sodium niobium oxide (NaNbO2) [No. 194]; G0W0@r²SCAN; minimum direct G0W0 band gap (r2SCAN starting point): 2.45 eV; energy difference between the lowest direct and fundamental quasiparticle gaps (G₀W₀, r²SCAN starting point): 0.12 eV